Computed values

Fe on Ga's site next to a vacancy of N in wurtzite GaN (P63mc) (charge +2, spin 2, about Cs symmetry, nucleus: Ga with 4 N at 1.94 to 1.96 Å, 3.09 Å from the atom with the most spin, mean of 2 alike) was studied in PBEsol on HSE06 geometries (remark: the isotropic part lacks core polarization), where its isotropic ⁶⁹Ga hyperfine coupling a equals 10.3 MHz and its axial ⁶⁹Ga hyperfine coupling b (A∥ = a + 2b) equals 1.43 MHz.

Within PBEsol on HSE06 geometries, an O self-interstitial in beta-Ga2O3 (C2/m, no. 12) (charge -1, spin 1/2, about Ci symmetry, nucleus: Ga with 4 O at 1.81 to 1.86 Å, 6.06 Å from the atom with the most spin, mean of 2 alike) (remark: this charge is never the stable one; the isotropic part lacks core polarization) is found to have an isotropic ⁶⁹Ga hyperfine coupling a of 10.2 MHz and an axial ⁶⁹Ga hyperfine coupling b (A∥ = a + 2b) of 0.90 MHz.

Within r2SCAN on HSE06 geometries, the Al–F complex (Al_Ga–F_i) in monoclinic InGaZnO4 (P2/m, no. 10) (Ga and Zn ordered in rows, charge 0, spin 1/2, about C1 symmetry, nucleus: Ga with 5 O at 1.87 to 2.14 Å, 3.44 Å from the atom with the most spin) (remark: the isotropic part lacks core polarization; in a test radical the isotropic part was over 25% off the all-electron value) is found to have an isotropic ⁶⁹Ga hyperfine coupling a of -37.9 MHz and an axial ⁶⁹Ga hyperfine coupling b (A∥ = a + 2b) of 0.99 MHz.